Calculated properties

| Compound | Symmetry | System | Method | Remark | Result |
|---|---|---|---|---|---|
| MoSi₂ | I4/mmm | brittle cleavage along a (001) sheet of C solutes occupying Si lattice sites, C11b structure, C sheet of 2.44 nm⁻² or 1 per 4 primitive surface cells, uncharged cell, fracture plane between atomic layers spaced 1.33 Å, Si outermost on each face | r2SCAN meta-GGA | - | normal traction Tn at rigid opening δ = 0.25 Å 24.4 GPa; normal traction Tn at rigid opening δ = 0.45 Å 30.4 GPa; normal traction Tn at rigid opening δ = 0.56 Å 31.1 GPa; normal traction Tn at rigid opening δ = 0.65 Å 30.7 GPa; normal traction Tn at rigid opening δ = 0.9 Å 27.1 GPa; normal traction Tn at rigid opening δ = 1.4 Å 15.1 GPa |
| zinc-blende InP | - | P self-interstitial, net spin moment: 1 μB for charge 0, 0 μB for charge -1 | HISS | such values missed their lab check | 0 K emission peak width (FWHM) for capture of a VBM hole by the -1 charge state 0.14 eV |
| a-InGaZnO (In:Ga:Zn = 1:1:2) | - | O atom (bonded to 1 In, 1 Ga and 2 Zn; 2.75 Å from the defect) at an O vacancy holding two H (charge 0; as two H on metals; the missing O was bonded to 2 In and 2 Zn; nearest metals Zn at 1.8 Å, In at 2.2 Å, In at 2.4 Å, Zn at 2.6 Å and Ga at 3.3 Å) | r2SCAN meta-GGA | not checked against measurements; a learned potential made the glass; with the core hole its sign may differ | initial-state O 1s core-level shift (CLS) from the mean O binding energy in the defect-free film 0.18 eV; initial-state chemical shift of the O 1s XPS binding energy from the same atom's defect-free value 0.00 eV |
| elementary step SiFI* → SiF* + I* at the Co/Si-terminated (110) surface of CoSi₂ | - | - | r²SCAN+rVV10//rev-vdW-DF2 | not checked against measurements | ΔE_rxn (species adsorbed separately) -0.88 eV |
| Si(110) slab with H atoms on the remaining surface sites | - | band of the bend of GeH bonded to Ge and two Si (2 modes per cell) at the reacting site before the step CH3* + H* → CH4(g) (at two bonded surface atoms (Ge-CH3 and Ge-H)), computational cell 1.3 nm² in area | rev-vdW-DF2 | not checked against measurements | per-cell infrared absorption intensity for light polarized normal to the surface 1.2 km/mol |
| otherwise clean AlAs(110) | - | reaction CH3* → CH2* + H* (decomposition of an adsorbed fragment; the group's H moves to a surface Al atom that is two bonds from its site, and its C atom bonds to a surface As atom that is bonded to its site) at two bonded surface atoms (Al-CH3 and As-H), simulation box cross-sectional area: 1.36 nm2 | transition-state theory on HSE06-D3(BJ)//r²SCAN+rVV10 | r2SCAN+rVV10 missed its lab check on barriers | decimal log of the per-second rate constant for surmounting the reaction barrier at 400 °C -10.4; decimal log of the per-second rate constant for surmounting the reaction barrier at 550 °C -6.2; decimal log of the per-second rate constant for surmounting the reaction barrier at 700 °C -3.3 |
| substitutional chlorine impurity (Cl_O) in amorphous InGaZnO₄ prepared by melt quenching at 3 K/ps | - | mean across sites | HSE06 hybrid DFT | a learned potential made the glass; not checked against measurements; a lower hop is often missed; one hop doesn't show how mobile it is; the sites that gave a value needn't be typical | lowest single-hop migration barrier of Cl, charge +1 2.18 eV |
| N2 adsorbed on Al-terminated NiAl(100) | - | - | detailed balance with unit sticking on r²SCAN+rVV10//rev-vdW-DF2 | the same calculation in rev-vdW-DF2 missed its lab check on binding energies | log10 k_des(200 °C) in s⁻¹ 5.3; log10 k_des(300 °C) in s⁻¹ 7.3; log10 k_des(400 °C) in s⁻¹ 8.6 |